Computed values

Crystal, System, Theory, Remark, Result
reaction CH3OH* → CH3* + OH* on Ru(10-15) precovered with 1.2 dmpd per nm², "1.69 nm² cell, dmpd: 2,4-dimethylpentadienyl", harmonic transition-state theory on optB88-vdW//rev-vdW-DF2, the same calculation in rev-vdW-DF2 missed its lab check on clean surfaces' barriers, "200 °C forward rate constant, log10(k/s⁻¹) 0.0; 300 °C forward rate constant, log10(k/s⁻¹) 2.4; 400 °C forward rate constant, log10(k/s⁻¹) 4.1; log10 k_b (s⁻¹ per site, unit coverages) at 300 °C -9.5; common logarithm of the reaction probability per surface collision from the gas phase at 300 °C, layer blocking not included -5.6"
surface reaction CH3CHCH3_ads → CH3CCH3_ads + H_ads on tetragonal MoSi2(110) terminated by both Mo and Si atoms, -, harmonic transition-state theory on optB88-vdW//rev-vdW-DF2, the same calculation in rev-vdW-DF2 missed its lab check on barriers, "200 °C forward rate constant, log10(k/s⁻¹) 6.4; 300 °C forward rate constant, log10(k/s⁻¹) 7.6; 400 °C forward rate constant, log10(k/s⁻¹) 8.4; log10 k_b (s⁻¹ per site, unit coverages) at 300 °C 7.3"
surface reaction CH3OH(ads) → CH3(ads) + OH(ads) on CO-covered Ir(111) (3.9 CO per nm²), simulation cell of 1.03 nm² in the surface plane, harmonic transition-state theory on r2SCAN+rVV10//rev-vdW-DF2, the same calculation in rev-vdW-DF2 missed its lab check on clean surfaces' barriers, "200 °C forward rate constant, log10(k/s⁻¹) -8.1; 300 °C forward rate constant, log10(k/s⁻¹) -4.4; 400 °C forward rate constant, log10(k/s⁻¹) -1.7; log10 k_b (s⁻¹ per site, unit coverages) at 300 °C -4.7; common logarithm of the reaction probability per surface collision from the gas phase at 300 °C, layer blocking not included -14.3"
Al(C2H5)Cl2* → Al(C2H5)Cl* + Cl* step on a θ-CuAl2(101) slab with mixed Al/Cu termination, -, harmonic transition-state theory on RPBE//rev-vdW-DF2, -, "200 °C forward rate constant, log10(k/s⁻¹) 12.5; 300 °C forward rate constant, log10(k/s⁻¹) 12.5; 400 °C forward rate constant, log10(k/s⁻¹) 12.6; log10 k_b (s⁻¹ per site, unit coverages) at 300 °C 12.0; common logarithm of the reaction probability per molecule striking the surface from the gas at 300 °C -0.6"
HI* + O* → OH* + I* step on the Si-terminated (110) facet of Mo5Si3, -, harmonic transition-state theory on optB88-vdW//rev-vdW-DF2, the same calculation in rev-vdW-DF2 missed its lab check on barriers, "log10 of the forward rate coefficient in s⁻¹ per surface site at 200 °C, for unit coverages of the reactants 10.1; log10 of the forward rate coefficient in s⁻¹ per surface site at 300 °C, for unit coverages of the reactants 10.6; log10 of the forward rate coefficient in s⁻¹ per surface site at 400 °C, for unit coverages of the reactants 10.9; log10 k_b (s⁻¹ per site, unit coverages) at 300 °C 0.2"
elementary step Mo((CH3)3CN)2Cl2* → Mo(CH3C(CH2)(CH3)N)((CH3)3CN)Cl2* + H* on an Al-precovered (14.3 nm⁻²) Mo(110) slab, simulation cell of 1.75 nm² in the surface plane, harmonic transition-state theory on RPBE//rev-vdW-DF2, "an adsorbed state may be short-lived; it may split as it lands; may be too fast, as any rise to the separated fragments isn't counted", "200 °C forward rate constant, log10(k/s⁻¹) 2.7; 300 °C forward rate constant, log10(k/s⁻¹) 4.4; 400 °C forward rate constant, log10(k/s⁻¹) 5.7"
CH3NH* → CH2NH* + H* on Si-terminated HfSi(210) (b < c < a), -, harmonic transition-state theory on RPBE//rev-vdW-DF2, -, "200 °C forward rate constant, log10(k/s⁻¹) 3.8; 300 °C forward rate constant, log10(k/s⁻¹) 5.4; 400 °C forward rate constant, log10(k/s⁻¹) 6.5; log10 k_b (s⁻¹ per site, unit coverages) at 300 °C 8.5"
HfH(NH)F(ads) → HfHF(ads) + NH(ads) on mixed-terminated (Hf/N) HfN(100), -, harmonic transition-state theory on r2SCAN+rVV10//rev-vdW-DF2, the same calculation in rev-vdW-DF2 missed its lab check on barriers, "200 °C forward rate constant, log10(k/s⁻¹) -12.4; 300 °C forward rate constant, log10(k/s⁻¹) -8.0; 400 °C forward rate constant, log10(k/s⁻¹) -4.9; log10 k_b (s⁻¹ per site, unit coverages) at 300 °C 7.4"
Si3H8* → SiH3SiH2SiH2* + H* elementary reaction on Si-terminated CoSi2 ((111) facet) with 4.0 cyclopentadienyl groups per nm² preadsorbed, simulation cell of 1.49 nm² in the surface plane, harmonic transition-state theory on rev-vdW-DF2, this method missed its lab check on clean surfaces' barriers; the layer has a lower arrangement that the search missed, "200 °C forward rate constant, log10(k/s⁻¹) -0.7; 300 °C forward rate constant, log10(k/s⁻¹) 1.5; 400 °C forward rate constant, log10(k/s⁻¹) 3.1; common logarithm of the reaction probability per surface collision from the gas phase at 300 °C, layer blocking not included -10.2"
the reaction Rh(CH2CHCH2)(CO)2* → Rh(CH2CHCH)(CO)2* + H* on Si-terminated MnP-type RhSi(011) (axes b < a < c) precovered with 7.6 Cl per nm², 1.58 nm² cell, harmonic transition-state theory on optB88-vdW//rev-vdW-DF2, "the same calculation in rev-vdW-DF2 missed its lab check on clean surfaces' barriers; the layer rearranges into a higher form than its reference, and a lower one may exist; the barrier may be too low, as DFT didn't follow the whole path; may be too fast, as any rise to the separated fragments isn't counted", "200 °C forward rate constant, log10(k/s⁻¹) 4.4; 300 °C forward rate constant, log10(k/s⁻¹) 6.1; 400 °C forward rate constant, log10(k/s⁻¹) 7.3; common logarithm of the reaction probability per surface collision from the gas phase at 300 °C, layer blocking not included -5.8"
the reaction Si2Cl6* → 2 SiCl3* on Si-terminated TaSi2(10-12) precovered with 11.8 Si per nm², 1.53 nm² cell, harmonic transition-state theory on RPBE//rev-vdW-DF2, "may be too fast, as any rise to the separated fragments isn't counted; the reactant is unbound in this method, so this means little", "200 °C forward rate constant, log10(k/s⁻¹) -12.0; 300 °C forward rate constant, log10(k/s⁻¹) -7.7; 400 °C forward rate constant, log10(k/s⁻¹) -4.6"
Zn(C2H5)F* dissociation into ZnF* and C2H5* on Pt(111), -, harmonic transition-state theory on rev-vdW-DF2, this method missed its lab check on barriers; the saddle is mainly another motion than the bond's breaking, "200 °C forward rate constant, log10(k/s⁻¹) 10.9; 300 °C forward rate constant, log10(k/s⁻¹) 11.2; 400 °C forward rate constant, log10(k/s⁻¹) 11.4; log10 k_b (s⁻¹ per site, unit coverages) at 300 °C 0.9; common logarithm of the reaction probability per molecule striking the surface from the gas at 300 °C 0.0"
reaction Al(EtCp)(CH3)2* → Al(CH3)2* + (EtCp)* on Al-terminated NiAl(100), -, harmonic transition-state theory on RPBE//rev-vdW-DF2, "an adsorbate's ring lies on the surface, and has nearly left its metal; no saddle, as the path falls straight to the products", "200 °C forward rate constant, log10(k/s⁻¹) 13.0; 300 °C forward rate constant, log10(k/s⁻¹) 13.1; 400 °C forward rate constant, log10(k/s⁻¹) 13.1"
I loss from adsorbed AlI3 to give AlI2* and I* on Al/Rh-terminated RhAl(110) with 15.8 atoms/nm² of predeposited Al, simulation cell of 1.01 nm² in the surface plane, harmonic transition-state theory on r2SCAN+rVV10//rev-vdW-DF2, "the same calculation in rev-vdW-DF2 missed its lab check on clean surfaces' barriers; the surface itself rearranges; may be too fast, as any rise to the separated fragments isn't counted", "200 °C forward rate constant, log10(k/s⁻¹) 12.0; 300 °C forward rate constant, log10(k/s⁻¹) 12.1; 400 °C forward rate constant, log10(k/s⁻¹) 12.1; common logarithm of the reaction probability per molecule striking the surface from the gas at 300 °C 0.0"
conversion of adsorbed HCOOH to adsorbed HCOO plus adsorbed hydrogen on Rh(211) covered beforehand by 1.7 hfac per nm², "1.78 nm² cell, hfac: hexafluoroacetylacetonate", harmonic transition-state theory on r2SCAN+rVV10//rev-vdW-DF2, the same calculation in rev-vdW-DF2 missed its lab check on clean surfaces' barriers; the layer has a lower arrangement that the search missed; the search may have missed a lower arrangement of the layer; the slab's lower magnetic state isn't used, "200 °C forward rate constant, log10(k/s⁻¹) 9.5; 300 °C forward rate constant, log10(k/s⁻¹) 10.1; 400 °C forward rate constant, log10(k/s⁻¹) 10.6; log10 k_b (s⁻¹ per site, unit coverages) at 300 °C 2.7"
reaction CH4* → CH3* + H* on Si-terminated tetragonal WSi2(112) precovered with 4.8 CH3 per nm², simulation cell of 1.24 nm² in the surface plane, harmonic transition-state theory on rev-vdW-DF2, this method missed its lab check on clean surfaces' barriers, "200 °C forward rate constant, log10(k/s⁻¹) -10.9; 300 °C forward rate constant, log10(k/s⁻¹) -7.2; 400 °C forward rate constant, log10(k/s⁻¹) -4.6; log10 k_b (s⁻¹ per site, unit coverages) at 300 °C 0.7; common logarithm of the reaction probability per surface collision from the gas phase at 300 °C, layer blocking not included -19.3"
reaction Ti(CH3)2Cp2* → Ti(cyclo[CCHCHCHCH])(CH3)2(Cp)* + H* on Si/Ti-terminated C54-TiSi2(131) (axes a < b < c), -, harmonic transition-state theory on r2SCAN+rVV10//rev-vdW-DF2, the same calculation in rev-vdW-DF2 missed its lab check on barriers, "200 °C forward rate constant, log10(k/s⁻¹) 3.9; 300 °C forward rate constant, log10(k/s⁻¹) 5.5; 400 °C forward rate constant, log10(k/s⁻¹) 6.6; common logarithm of the reaction probability per molecule striking the surface from the gas at 300 °C 0.0"
elementary step *Al(CH3CH(CH2)CH3)(CH2CHCH2) → *Al(CH3CH(CH2)CH3) + *CH2CHCH2 on Ni2Al3(10-11) (Al termination), -, harmonic transition-state theory on r2SCAN+rVV10//rev-vdW-DF2, "the same calculation in rev-vdW-DF2 missed its lab check on barriers; the saddle has no imaginary mode on a rigid slab; the barrier may be too low, as DFT didn't follow the whole path", "200 °C forward rate constant, log10(k/s⁻¹) 10.0; 300 °C forward rate constant, log10(k/s⁻¹) 10.4; 400 °C forward rate constant, log10(k/s⁻¹) 10.7; log10 k_b (s⁻¹ per site, unit coverages) at 300 °C 5.3"
Al(CH3)2Cl* scission to Al(CH3)2* + Cl* on Al-terminated RuAl (100) precovered by 2.5 C5H4Et (EtCp) nm⁻², simulation cell of 1.61 nm² in the surface plane, harmonic transition-state theory on optB88-vdW//rev-vdW-DF2, "the same calculation in rev-vdW-DF2 missed its lab check on clean surfaces' barriers; the saddle has no imaginary mode on a rigid slab; the layer rearranges into a higher form than its reference, and a lower one may exist; the search may have missed a lower arrangement of the layer; may be too fast, as any rise to the separated fragments isn't counted", "200 °C forward rate constant, log10(k/s⁻¹) 11.6; 300 °C forward rate constant, log10(k/s⁻¹) 12.1; 400 °C forward rate constant, log10(k/s⁻¹) 12.5"
reaction Ni(tmeda)Cl2* + Si* → Ni(tmeda)Cl* + SiCl* on Ni/Si-terminated NiSi(111) precovered with 2.6 Si per nm², "1.54 nm² cell, tmeda: tetramethylethylenediamine", harmonic transition-state theory on rev-vdW-DF2, "this method missed its lab check on clean surfaces' barriers; an adsorbed state may be short-lived; may be too fast, as any rise to the separated fragments isn't counted; further bonds break past the saddle", "log10 of the forward rate coefficient in s⁻¹ per surface site at 200 °C, for unit coverages of the reactants 7.5; log10 of the forward rate coefficient in s⁻¹ per surface site at 300 °C, for unit coverages of the reactants 8.5; log10 of the forward rate coefficient in s⁻¹ per surface site at 400 °C, for unit coverages of the reactants 9.1"
bond-breaking step that turns adsorbed CH3CH2C into adsorbed CH3CHC plus hydrogen adatom on Si/Ti-terminated Ti5Si3(0001), -, harmonic transition-state theory on optB88-vdW//rev-vdW-DF2, "the same calculation in rev-vdW-DF2 missed its lab check on barriers; the program warned about an electronic state; the barrier may be too low, as DFT didn't follow the whole path", "200 °C forward rate constant, log10(k/s⁻¹) 5.8; 300 °C forward rate constant, log10(k/s⁻¹) 7.1; 400 °C forward rate constant, log10(k/s⁻¹) 8.1; log10 k_b (s⁻¹ per site, unit coverages) at 300 °C -0.5"
reaction Zr(CH3O)(MeCp)(CH3)* → Zr(MeCp)(CH3)* + CH3O* on Si-terminated ZrSi2(021) (axes c < a < b), -, harmonic transition-state theory on rev-vdW-DF2, this method missed its lab check on barriers, "200 °C forward rate constant, log10(k/s⁻¹) 5.2; 300 °C forward rate constant, log10(k/s⁻¹) 6.6; 400 °C forward rate constant, log10(k/s⁻¹) 7.6; log10 k_b (s⁻¹ per site, unit coverages) at 300 °C 4.1"
reaction Al(CH3CH(CH2)CH3)(Cp)* → Al(Cp)* + CH3CH(CH2)CH3* on Al/Cu-terminated η2-CuAl(001) (axes b < c < a), -, harmonic transition-state theory on r2SCAN+rVV10//rev-vdW-DF2, the same calculation in rev-vdW-DF2 missed its lab check on barriers, "200 °C forward rate constant, log10(k/s⁻¹) 8.7; 300 °C forward rate constant, log10(k/s⁻¹) 9.4; 400 °C forward rate constant, log10(k/s⁻¹) 9.9; log10 k_b (s⁻¹ per site, unit coverages) at 300 °C 9.3"
reaction AlH(CH3)2* → AlH(CH3)* + CH3* on Al-terminated γ-TiAl(110) precovered with 10.2 CH3 per nm², simulation cell of 1.37 nm² in the surface plane, harmonic transition-state theory on rev-vdW-DF2, "this method missed its lab check on clean surfaces' barriers; the surface itself rearranges; an adsorbed state may be short-lived; it may split as it lands; the layer has a lower arrangement that the search missed; the layer rearranges into a higher form than its reference, and a lower one may exist; may include a further rebuilding of the surface; may be too fast, as any rise to the separated fragments isn't counted", "200 °C forward rate constant, log10(k/s⁻¹) -20.4; 300 °C forward rate constant, log10(k/s⁻¹) -14.9; 400 °C forward rate constant, log10(k/s⁻¹) -11.1"
the reaction Si2H6* → 2 SiH3* on Co/Si-terminated CoSi(100) precovered with 4.3 PF3 per nm², 1.17 nm² cell, harmonic transition-state theory on RPBE//rev-vdW-DF2, "the barrier may be too high, as the path starts above the reactants' lowest state; a lower path, on which other bonds change too, may exist", "200 °C forward rate constant, log10(k/s⁻¹) -15.8; 300 °C forward rate constant, log10(k/s⁻¹) -11.1; 400 °C forward rate constant, log10(k/s⁻¹) -7.8; log10 k_b (s⁻¹ per site, unit coverages) at 300 °C -11.3; common logarithm of the reaction probability per surface collision from the gas phase at 300 °C, layer blocking not included -28.5"